First-principles data

With r2SCAN with a full core hole, we obtain for an O atom (neighbours Ga at 1.94 Å (which has 5 O), Zn at 1.99 Å (4 O), In at 2.15 Å (6 O)) in a-In–Ga–Zn–O with cation ratio In:Ga:Zn = 2:3:1 (defect-free, melt-quenched sample 5, broadened by 1 eV, energy scale aligned to the experimental peak of ZnO) (remark: such values missed their lab check; a learned potential made the glass) an oxygen K-edge photoabsorption onset (defined by σ reaching 0.25 Mb) of 531.47 eV, a normalized first moment of the O K-edge XAS spectrum over 528–548 eV of 538.65 eV, a X-ray absorption peak energy Ep (O K edge, 1st of 3 peaks) of 533.9 eV, an absorption peak position E_peak at the O K edge (peak 2 of 3) of 538.3 eV and an O K-edge XANES peak position (peak 3 of 3) of 540.0 eV.
With G0W0@ωB97X-D3(BJ)//ωB97X-D3(BJ), we obtain for gaseous InBr3 (name: indium tribromide) (remark: not checked against measurements) an ionization energy of occupied level 8, counted from the highest, degenerate levels grouped of 26.4 eV and an ionization energy of occupied level 9, counted from the highest, degenerate levels grouped of 26.4 eV.
Calculations on gaseous Hf(NMe2)3(SMe)⁺ (doublet, cation of: tris(dimethylamido)(methanethiolato)hafnium) with ωB97X-D3(BJ) yield a ZPE correction of 7.757 eV.
With PBEsol on HSE06 geometries, we obtain for the (Na_Mg + Na_Mg) complex in magnesium oxide (MgO) (charge -1, spin 1/2, about C2v symmetry, nucleus: Mg with 6 O at 2.07 to 2.19 Å, 4.49 Å from the atom with the most spin, mean of 2 alike) (remark: HSE06, which gave the structure, may spread the hole too far; the isotropic part lacks core polarization) an isotropic part of the ²⁵Mg hyperfine tensor of 0.72 MHz and a ²⁵Mg axial hyperfine parameter b (A∥ = a + 2b) of -0.16 MHz.
With r2SCAN on r2SCAN+rVV10 geometries, we obtain for γ-InSe in space group R3m with Cl on 3.12% of its Se sites, N(Cl) = 5.3×10²⁰ cm⁻³ (layered bulk crystal, neutral dopants repeated periodically, site touching 3 In in the upper half of its layer along z, lattice constants of the undoped crystal (r2SCAN+rVV10), SOC excluded) (remark: the same calculation in HSE06 missed its lab check; the sampled k-points may miss some valleys) an optical effective mass of electrons m*_opt of 0.366 m_0 and an unscreened plasma energy ħω_p of 1.41 eV.
Calculations on diffusion of the pair of substitutional P and a vacancy on Ni sites along the Σ9 (221)[1-10] symmetric tilt grain boundary in CsCl-type NiAl with RPBE (remark: not checked against measurements; a path might leave an antisite behind; a lower path may exist) yield a [11-4] migration barrier of 2.34 eV, a lowest-direction migration energy relative to bulk of 0.01 eV and a migration barrier in the easiest direction minus the bulk's, plus the segregation energy of -1.60 eV.
Calculations on a (100) TiO2/GeO2 SL (anatase) (3 and 1 cation planes in turn, stress-free, space group Pmma) with DD-PBE0 on r2SCAN+rVV10 geometries (remark: not checked against measurements) yield a calculated band-gap energy of 3.7 eV.
With HSE06-D3(BJ)//r2SCAN+rVV10, we obtain for the etch step (*Si)2(*SiCl)SiCl + Cl(g) → Si-Cl-Si, with the radical bridging the two atoms whose bond has parted (Cl• breaking the Si-Si dimer bond; doped with P; P in place of a subsurface Si, two bonds from the site) on Cl-terminated Si(100)-(2×1), one Cl per dimer atom (periodic surface cell, 1.18 nm² in area) (remark: not checked against measurements; a structure isn't fully relaxed; its electronic state is in doubt; without the halogen atom's spin-orbit coupling) a reaction energy with the separated reactants as the zero of energy of -1.17 eV.
With r2SCAN, we obtain for the (Cu_i + C_O) complex in monoclinic hafnium oxide (defect charge -1, O site with CN = 4, host d(O–Hf) = 2.14–2.25 Å) an O Bader charge (one atom, 5.0 Å from the defect center) of -1.30 e.
With r2SCAN+rVV10, we obtain for aniline adsorbed on Ge(111), with one H on each top Ge atom (non-dissociative adsorption, θ = 0.80 nm⁻²) an energy cost of deforming the surface to its adsorbed geometry of 0.01 eV, an adsorbate deformation energy of 0.00 eV, an interaction energy (E_int) of the distorted fragments, adsorbate and surface of -0.41 eV and a non-local dispersion part of the adsorption energy of -0.28 eV.
With HSE06, we obtain for B on C's site next to S on C's site in 4H-SiC (space group P63mc) (in its lowest form at each charge) (remark: not checked against measurements) a formation enthalpy change ΔHf of the defect (q = +1, EF = E_VBM) at -1.5% hydrostatic volumetric strain of 312 meV, a formation enthalpy change ΔHf of the defect (q = +1, EF = E_VBM) at +1.5% hydrostatic volumetric strain of -306 meV, a formation enthalpy change of the defect in charge state +1 with -2% equibiaxial strain in the (001) plane, Fermi energy at the valence-band edge of 861 meV, a formation enthalpy change of the defect in charge state +1 with +2% equibiaxial strain in the (001) plane, Fermi energy at the valence-band edge of -659 meV, a change in defect formation energy at -1% strain under uniaxial stress along [100] for charge state +1, most favorable orientation, Fermi level at the VBM of 218 meV and a change in defect formation energy at +1% strain under uniaxial stress along [100] for charge state +1, most favorable orientation, Fermi level at the VBM of -116 meV.
Calculations on La solute in Al3Ru2 (space group #139) (rich limits from the elemental reference phases or the onset of spontaneous vacancy formation, neglecting secondary compound phases) with r2SCAN (remark: this method missed its lab check) yield an activation energy for Ru-vacancy-mediated diffusion at equilibrium under Ru-rich conditions, referenced to the most stable site of 7.46 eV, a Ru-rich equilibrium activation enthalpy of diffusion via V_Al, with its most stable site as the zero of energy of 3.00 eV, an Al-rich equilibrium activation enthalpy of diffusion via V_Ru, with its most stable site as the zero of energy of 3.08 eV and an activation energy for Al-vacancy-mediated diffusion at equilibrium under Al-rich conditions, referenced to the most stable site of 5.00 eV.
With harmonic transition-state theory on optB88-vdW//rev-vdW-DF2, we obtain for detachment of the CCHCHCHCHCH ring from W(cyclo[CCHCHCHCHCH])* on W(110), with both the ring and W remaining adsorbed (remark: the same calculation in rev-vdW-DF2 missed its lab check on barriers) a lg(k_rev/s⁻¹) at 300 °C, site-normalised, unit coverages of 9.7.
Calculations on the reaction CH3OH* → CH2OH* + H* on Ir(111) precovered with 1.9 (MeCp) per nm² (1.61 nm² cell) with optB88-vdW//rev-vdW-DF2 (remark: the same calculation in rev-vdW-DF2 missed its lab check on clean surfaces' barriers; it binds differently on the clean surface; the clean surface's cell may differ in width) yield a change in apparent activation energy relative to the clean surface, both measured from the gas phase of 0.18 eV.
Calculations on Ga,P-codoped polar orthorhombic Hf0.5Zr0.5O2 (Pca2₁) with 3.12% Ga and 3.12% P on the cation sites (stress-free, one Hf15Zr15GaPO64 SQS, monodomain, 1 = long axis, 3 = polarization direction with fluorite as the nonpolar reference) with r2SCAN (remark: not checked against measurements) yield a d33 of -1.5 pm/V, a d31 of -7.0 pm/V, a d32 of -2.9 pm/V, a d15 of -5.1 pm/V, a d24 of 8.7 pm/V and an effective d33,f of a film clamped by its substrate, along c of -4.24 pm/V.
With r2SCAN, we obtain for a Ga atom (bonded to 4 O; 1.98 Å from the defect) at an O vacancy (charge +2; the missing O was bonded to 3 Ga; nearest metals Ga at 2.0 Å, Ga at 2.1 Å, Ga at 2.2 Å, In at 3.2 Å and Ga at 3.7 Å) in amorphous ternary oxide containing indium and gallium in a mole ratio of 1 to 2 (remark: not checked against measurements; a learned potential made the glass; includes a lasting rearrangement of the glass; without the cell's charged background, about 0.2 eV higher per unit of positive charge; with the core hole its sign may differ) a Ga 1s XPS binding energy shift (initial-state approximation) referenced to the mean of all Ga sites in the defect-free film of 0.56 eV and a defect-induced initial-state shift in the Ga 1s binding energy of the same atom of 0.75 eV.